When monoclinic Cu2MgP2O8 (space group P21/c) is calculated with r2SCAN+U, the cell volume per atom is 12 Å^3/atom.
We ran r2SCAN+rVV10 on monoclinic Zn2Au4Pa3 (space group C2/m) and found that its cell volume per atom is 20 Å^3/atom.
We ran r2SCAN on monoclinic VBiPbO5 (space group C2/m) and found that its cell volume per atom is 15 Å^3/atom.
When rhombohedral DyBrF2 (space group R-3m) is calculated with HSE06+D3, the cell volume per atom is 17 Å^3/atom.